DFT results

formula  system  method  remark  result
amorphous CaMgSi₂O₆ network  reaction Si-O + HF → Si-F + H-O of one molecule with one Si-O bond, at one 1.6 Å bond picked for a low transition state, with the attacked Si bonded to 4 O, and the leaving O to 1 Si and 2 Ca at angles of 94° and 134° to the bond  PBE0-D3(BJ) on r²SCAN+rVV10 geometries  the same calculation in r2SCAN+rVV10 missed its lab check on reaction energies; a learned potential made the glass; other bonds change too; the search is unsure in glasses with a metal; the attacked bond doesn't fully break  Δ_rE relative to the infinitely separated molecule and glass, negative if exoergic -0.39 eV
orthorhombic Hf0.5Zr0.5O2 between TiN(111) electrodes with 5.6 more O per nm²  interstitial O (1.5 Å into the orthorhombic Hf0.5Zr0.5O2 from the electrode's outer plane that the polarization points away from; nearest its centre are O at 0.0 Å, Ti at 2.0 Å and Zr at 2.2 Å) in a stack  PBEsol on r²SCAN geometries  atoms' shifts narrowly missed their lab check; one small model of the interface; the oxide has a head-to-head domain wall; includes a wider rearrangement of the stack; atoms move off their sites  defect-induced initial-state ΔE_B(O 1s) for one atom at a distance of 2.6 Å from the defect center -0.19 eV; defect-induced initial-state ΔE_B(O 1s) for one atom at a distance of 2.7 Å from the defect center -0.21 eV; defect-induced initial-state ΔE_B(N 1s) for one atom at a distance of 2.9 Å from the defect center 0.00 eV; initial-state O 1s BE shift due to the defect for the atom with the 3rd highest of 3 distinct values 2.9 Å from its center -0.25 eV; change in O 1s binding energy on introducing the defect (initial-state model, single-atom value, 2nd highest among 3 kinds of site 2.9 Å from the defect centre) -0.13 eV; change in O 1s binding energy on introducing the defect (initial-state model, single-atom value, highest among 3 kinds of site 2.9 Å from the defect centre) -0.03 eV